DFT results

BEEF-vdW gives WAlSe₄ (space group Cmmm) an enthalpy of formation of -0.25 eV atom⁻¹.
HSE06+D3 predicts that C₂H₆N₁₀O₂ (space group P-1) (remark: doubtful: two programs disagree under rVV10) has an electron effective mass m* of 2.76 mₑ.
r2SCAN+rVV10 predicts that HgSn2Zn3O6 (space group P4mm) has an average volume per atom of 14.6 Å3/atom.
WC predicts that In₂Si (space group Fm-3m) has a frequency of the lowest Γ-point optical mode (negative values denote imaginary frequencies) of 106.9 cm⁻¹.
DFT-PBEsol gives Ni₃Pb₄ (space group C2/m) a DOS near EF (about ±0.2 eV) of 0.547 states/eV per atom.
HSEsol gives a sheet of W2S2SeTe a calculated minimum vertical band gap of 1.877 eV.
r2SCAN+D3(BJ) predicts that Sn2TeO6 (space group P-31m) has an enthalpy of formation of -1.35 eV atom⁻¹.
DFT-PBEsol gives LuFeNO (space group P4/mmm) (spins parallel) an average volume per atom of 11.4 Å3/atom.